First-principles data

α-quartz SiO2(0001) with a geminal silanol surface concentration of 9.7 × 10¹⁴ cm⁻², surface O atom (bonded to H and Si, and to Si of the adsorbate; donating an H bond to O; 0.1 Å above the adsorbate-free surface's top heavy atom) beside intact adsorbed SiCl2, adsorbed at an areal density of 0.70/nm² by HSE06 ΔSCF on r²SCAN+rVV10 geometries (remark: its lab check passed, but had no case like this) -> O 1s BE (vs. E_vac of the adsorbate-free surface, one-point calibration to experiment) 539.14 eV, O 1s binding energy shift relative to the substrate peak 1.16 eV
amorphous oxide of Ga and Zn in the atomic ratio 2:1, O atom (neighbours Ga at 1.84 Å (which has 3 O), Ga at 1.88 Å (4 O), Ga at 1.93 Å (5 O); 2.86 Å from the defect) at an O vacancy holding one H (charge 0; as H on metal; the missing O was bonded to 2 Ga and 1 Zn; nearest metals Ga at 1.8 Å, Zn at 2.0 Å, Ga at 2.4 Å, Ga at 2.6 Å and Zn at 3.2 Å) by HSE06 on r²SCAN geometries (remark: not checked against measurements; a learned potential made the glass; it may ionize in a larger cell; this form is never the stable one in HSE06) -> oxygen-17 isotropic hyperfine coupling (HFC) -43.0 MHz, smallest-magnitude ¹⁷O A-tensor principal component -33.6 MHz, ¹⁷O hyperfine coupling Ayy (intermediate-magnitude principal value) -33.9 MHz, ¹⁷O HFC tensor principal value of greatest magnitude -61.4 MHz
a-InGaZnO (In:Ga:Zn = 3:1:1), Zn atom (bonded to 4 O; 4.00 Å from the defect) at an O vacancy holding two H (charge +2; as one H on metal and a hydroxyl; the missing O was bonded to 4 In; nearest metals In at 2.1 Å, In at 2.5 Å, In at 2.6 Å, In at 3.1 Å and In at 3.7 Å) by HSE06 on r²SCAN geometries (remark: such values missed their lab check; a learned potential made the glass) -> ⁶⁷Zn quadrupole coupling C_Q (eQV_zz/h) 20.2 MHz
bimolecular gas-phase abstraction step GeH3 + BBr3 → GeH3Br + BBr2 by PBE0-D3(BJ)//ωB97X-D3(BJ) -> heat of reaction ΔH at 298 K 61.3 kJ mol⁻¹
La2Si2O7 with an amorphous structure, reaction Si-O + NH3 → Si-NH2 + H-O of one molecule with one Si-O bond, at one 1.64 Å bond picked for a low product, with the attacked Si bonded to 4 O, and the leaving O to 1 Si and 2 La at angles of 86° and 165° to the bond, at the transition state by r²SCAN+rVV10 (remark: a learned potential made the glass; other bonds change too) -> Si(attacked)–O(leaving) distance 2.61 Å, Si–N distance (attacked atom to the molecule's N) 1.89 Å, separation between the incoming molecule's N and the transferred H 1.03 Å, distance between the leaving-group oxygen and the transferring hydrogen 2.11 Å
reaction Ir(MeCp)(chd)* + O* → Ir(MeCp)* + cyclo[CH(O)CHCH2CH2CHCH]* on Ir(111) precovered with 5.0 O per nm², 1.61 nm² cell, chd: 1,3-cyclohexadiene by harmonic transition-state theory on optB88-vdW//rev-vdW-DF2 (remark: the same calculation in rev-vdW-DF2 missed its lab check on clean surfaces' barriers; the path may rise further; only an estimate, as no saddle converged; may be too fast, as any rise to the separated fragments isn't counted) -> base-10 logarithm of the per-site forward rate constant in s⁻¹ at 200 °C and unit coverages 4.0, base-10 logarithm of the per-site forward rate constant in s⁻¹ at 300 °C and unit coverages 5.6, base-10 logarithm of the per-site forward rate constant in s⁻¹ at 400 °C and unit coverages 6.7
ligand-exchange pathway from In(CH3)3 + SnCl4 to In(CH3)2Cl + Sn(CH3)Cl3 in the gas phase by ωB97X-D3(BJ) -> 298 K reaction entropy at 1 bar 6.2 J/(mol K), zero-point energy correction to the reaction enthalpy 5.0 kJ mol⁻¹
4H-SiC, O–Ge complex (O_C–Ge_Si), lowest formation energy configuration for each q by DD-r²SCAN (remark: its two charges lie on unlike sites or axes; not checked against measurements) -> (0/+) thermodynamic transition level above the valence band edge 2.36 eV, ∂(ε(+1/0) − E_VBM)/∂P 9 meV/GPa, pressure coefficient of the (+1/0) transition level relative to the conduction band, as depth below the CBM -7 meV/GPa
the intermediate in the aqueous cleavage of the Si-Si bond of SiH2(SiH3)-SiH3 (a cluster model of silicon) by HF, 1 further explicit water, etchant at 1 mol/L, associative path; at this point: adduct by ωB97M-V/SMD//B3LYP-D4 (remark: a structure keeps a stray imaginary mode) -> Si(central)–Si(leaving) Wiberg index 0.81, intrinsic atomic orbital (IAO) charge on the Si center 0.59 e, IAO partial charge of the leaving silicon atom 0.19 e, WBI of the newly formed Si–F bond 0.33
(001)-oriented monoclinic HfO2 after surface hydroxylation (7.6 × 10¹⁴ OH/cm² in bridging sites), surface O atom (bonded to 2 Hf; 0.8 Å below the adsorbate-free surface's top heavy atom) beside reacted hexafluorobutadiene (turned into C4HF6 (with H from the slab, on Hf and O)), adsorbed at an areal density of 0.95/nm² by PBEsol ΔSCF on r²SCAN+rVV10 geometries (remark: its lab check passed, but had no case like this; other products may be lower) -> O 1s BE (vs. E_vac of the adsorbate-free surface, one-point calibration to experiment) 534.32 eV, O 1s binding energy shift relative to the substrate peak -1.09 eV
uncovered (110) face of molybdenum, band of the bend of CH bonded to two C and two Mo (mixed with the C-C stretch of CH bonded to two C and two Mo; C-C stretch of CH bonded to two C and Mo; the 2nd highest in wavenumber of 7 such; one mode per cell) at the reacting site before the step C5H5* → C5H4* + H* (earlier: Cp is adsorbed alone), simulation cell of 1.1 nm² by r²SCAN+rVV10 (remark: not checked against measurements) -> IR intensity per cell with the field normal to the surface 0.0 km/mol
gaseous butane, C atom (bonded to 2 H and 2 C; one of 2 alike), isolated molecular species by all-electron r²SCAN ΔSCF on r²SCAN+rVV10 geometries -> carbon 1s core-electron binding energy shift (ΔCEBE) from C bonded to 4 H in gaseous CH4 -0.36 eV